Crystal	Symmetry	System	Theory	Remark	Result
monoclinic ZrO2	P21/c	Cu on Zr's site, net spin 2 μB at charge +1 and 1 μB at charge 0	HSE06 hybrid DFT	the same atoms are lower as another defect; the host also self-traps holes; from an extrapolated curve; such barriers missed their lab check, and real ones can be far lower	classical barrier for hole capture at charge state 0 (configuration-coordinate diagram) 0.06 eV; Marcus barrier height for hole trapping at the defect with charge 0 0.06 eV
beta-N4Si3	P63/m	missing nitrogen atom complexed with hydrogen at an interstitial site, on the N site with 3 Si neighbours at a mean 1.73 Å, net spin 1 μB at charge +1 and 0 μB at charge 0, in a metastable form at charge +1	HSE06 hybrid DFT	one charge is never the lowest (negative U); from an extrapolated curve; such barriers missed their lab check, and real ones can be far lower	classical barrier for electron capture at charge state +1 (configuration-coordinate diagram) 1.89 eV; Marcus-theory energy barrier to electron capture, initial charge +1 1.94 eV; classical barrier for hole capture at charge state 0 (configuration-coordinate diagram) 0.08 eV; Marcus barrier height for hole trapping at the defect with charge 0 0.10 eV
β-Ga2O3	C2/m	N on O's site next to interstitial H, on the O site with 3 Ga neighbours at a mean 1.87 Å, net spin 1 μB at charge +1 and 0 μB at charge 0, in a metastable form at charge 0	r2SCAN meta-GGA	one charge is never the lowest (negative U); such barriers missed their lab check, and real ones can be far lower	classical barrier for electron capture at charge state +1 (configuration-coordinate diagram) 0.01 eV; Marcus-theory energy barrier to electron capture, initial charge +1 0.01 eV
w-AlN	-	arsenic incorporated on the aluminum sublattice, net spin 1 μB at charge -3 and 0 μB at charge -4	DD-r2SCAN	one charge is never the lowest (negative U); an unsure charge correction; such barriers missed their lab check, and real ones can be far lower	classical barrier for electron capture at charge state -3 (configuration-coordinate diagram) 0.04 eV; Marcus-theory energy barrier to electron capture, initial charge -3 0.04 eV
α-Al2O3	R-3c	Be on Al's site, net spin 1 μB at charge 0 and 0 μB at charge -1	HISS	from an extrapolated curve; such barriers missed their lab check, and real ones can be far lower	classical barrier for hole capture at charge state -1 (configuration-coordinate diagram) 0.01 eV
monoclinic HfO2	P21/c	S on O's site next to interstitial H, on the O site with 3 Hf neighbours at a mean 2.08 Å, net spin 0 μB at charge +1 and 1 μB at charge 0	r2SCAN meta-GGA	one charge is never the lowest (negative U); from an extrapolated curve; such barriers missed their lab check, and real ones can be far lower	classical barrier for electron capture at charge state +1 (configuration-coordinate diagram) 0.13 eV; Marcus-theory energy barrier to electron capture, initial charge +1 0.14 eV
4H-SiC	P63mc	Ti on Si's site next to interstitial H, on the quasi-cubic site of Si, net spin 1 μB at charge 0 and 0 μB at charge -1, in a metastable form at charge 0	r2SCAN meta-GGA	one charge is never the lowest (negative U); such barriers missed their lab check, and real ones can be far lower	classical barrier for electron capture at charge state 0 (configuration-coordinate diagram) 1.67 eV; Marcus-theory energy barrier to electron capture, initial charge 0 2.44 eV; Marcus barrier height for hole trapping at the defect with charge -1 0.01 eV
alpha-Ge	-	substitutional carbon impurity complexed with a substitutional carbon impurity, net spin 0 μB at charge 0 and 1 μB at charge -1	HISS	a lower electronic state was found; the pair isn't bound at some charges; one vibration describes it poorly; from an extrapolated curve; such barriers missed their lab check, and real ones can be far lower	classical barrier for electron capture at charge state 0 (configuration-coordinate diagram) 0.43 eV
HfO4Si	I41/amd	zinc incorporated on the hafnium sublattice, net spin 1 μB at charge -1 and 0 μB at charge -2	HISS	one charge is never the lowest (negative U); the carrier changes its orbital on the way; from an extrapolated curve; such barriers missed their lab check, and real ones can be far lower	classical barrier for hole capture at charge state -2 (configuration-coordinate diagram) 0.02 eV
cubic AsGa	-	sulfur incorporated on the arsenic sublattice complexed with a missing gallium atom, net spin 1 μB at charge -1 and 0 μB at charge -2	HISS	the carrier changes its orbital on the way; from an extrapolated curve; such barriers missed their lab check, and real ones can be far lower	classical barrier for electron capture at charge state -1 (configuration-coordinate diagram) 0.27 eV
Si2N2O	Cmc21	F on O's site, net spin 1 μB at charge 0 and 0 μB at charge -1, in a metastable form at charge 0	DD-r2SCAN	one charge is never the lowest (negative U); it has rearranged away from the named sites; one vibration describes it poorly; from an extrapolated curve; such barriers missed their lab check, and real ones can be far lower	classical barrier for hole capture at charge state -1 (configuration-coordinate diagram) 0.96 eV
GaInO4Zn	P2/m	nitrogen incorporated on the oxygen sublattice complexed with hydrogen at an interstitial site, with its cations ordered, on the O site with 2 Ga + 2 Zn neighbours at a mean 2.03 Å, net spin 1 μB at charge +1 and 0 μB at charge 0, in a metastable form at charge 0	HSE06 hybrid DFT	one charge is never the lowest (negative U); the pair isn't bound at some charges; such barriers missed their lab check, and real ones can be far lower	classical barrier for electron capture at charge state +1 (configuration-coordinate diagram) 0.03 eV; Marcus-theory energy barrier to electron capture, initial charge +1 0.04 eV; classical barrier for hole capture at charge state 0 (configuration-coordinate diagram) 0.05 eV; Marcus barrier height for hole trapping at the defect with charge 0 0.01 eV
bixbyite In2O3	-	tin incorporated on the indium sublattice complexed with a missing indium atom, on the In site with 6 O neighbours at a mean 2.18 Å and the In site with 6 O neighbours at a mean 2.19 Å, net spin 1 μB at charge -1 and 0 μB at charge -2, in a metastable form at charge -2	HISS	one charge is never the lowest (negative U); the host also self-traps holes; from an extrapolated curve; such barriers missed their lab check, and real ones can be far lower	classical barrier for hole capture at charge state -2 (configuration-coordinate diagram) 0.22 eV
C	Fd-3m	Ti on C's site, net spin 1 μB at charge +1 and 0 μB at charge 0	DD-r2SCAN	such barriers missed their lab check, and real ones can be far lower	classical barrier for hole capture at charge state 0 (configuration-coordinate diagram) 0.01 eV; Marcus barrier height for hole trapping at the defect with charge 0 0.01 eV
A-La2O3	-	nitrogen incorporated on the oxygen sublattice, net spin 0 μB at charge +5 and 1 μB at charge +4	r2SCAN meta-GGA	an unsure charge correction; from an extrapolated curve; such barriers missed their lab check, and real ones can be far lower	classical barrier for electron capture at charge state +5 (configuration-coordinate diagram) 1.35 eV